Ba2CuZn (R3m), (11-20) surface, 8.9 Å film by PBEsol -> calculated band gap 0.00 eV
Ir$_4$Co$_2$Ru$_3$ (Immm, No. 71) by HSE06 -> calculated band gap 0.00 eV
W$_7$Ag (Cmmm, No. 65), (010) slab, 8.9 Å thick film by HSE06 -> calculated band gap 0.00 eV
TaRu$_2$Ge, thin (100)-oriented layer, film thickness ~8 Å, plane indexed on the ordered lattice, Os replacing the outermost Ru atoms by HSE06 -> calculated band gap 0.00 eV
Sc$_7$Sn$_2$Te$_2$ (Imm2, No. 44) by BEEF-vdW -> calculated band gap 0.00 eV
LaSeCl (Pnma, No. 62), (100) slab, 11.3 Å thick film by HISS -> calculated band gap 2.41 eV
Pt$_4$Pd$_4$Bi (I4/mmm, No. 139), (100) slab, 8.5 Å thick film by HSE06 -> calculated band gap 0.00 eV
AuZn2Ga (P4/mmm), (110) surface, 12.3 Å film by PBEsol -> calculated band gap 0.00 eV
Ag2CuZn3 (Cmmm), (010) surface, 6.3 Å film by HSE12 -> calculated band gap 0.00 eV
IrCu3 (P4/nmm) by LDA -> calculated band gap 0.00 eV
GdAl2Si2 (P-3m1) by PBEsol -> calculated band gap 0.00 eV
trinickel boride (Ni$_3$B) (I-42m, No. 121) by HSE06 -> calculated band gap 0.00 eV [lab value: Ni3B (Pnma): band gap = 0 eV (a metal, no gap)]
CaZn$_4$Al$_2$ (I4/mmm, No. 139), (101) slab, 4.1 Å thick film by HSE06 -> calculated band gap 0.00 eV
SrCaSi (F-43m, No. 216), (110) slab, 5.2 Å thick film by evGW0@r2SCAN -> calculated band gap 1.37 eV
PtSiS (Pca21), (100) surface, 11.5 Å film by PBEsol (remark: doubtful: the k-points may have missed a band edge, or a crossing of bands) -> calculated band gap 0.27 eV
Y$_3$AsS$_2$ (Immm, No. 71), (100) slab, 3.9 Å thick film by HSEsol -> calculated band gap 0.00 eV